Computed values

With GGA-PBEsol, we obtain for 21R-CSi a lattice constant a of 3.081 Å, a length of lattice vector c of 52.90 Å, a ρ of 3.216 g/cc, a ⟨dNN⟩ of 1.886 Å and a minimum distance from Si to any other atom of 1.885 Å. In experiments on it, a = 3.073, c = 52.78 Å (21R). In experiments on CSi (hexagonal, P63mc), the density is 3.2 g/cm³ (300 K).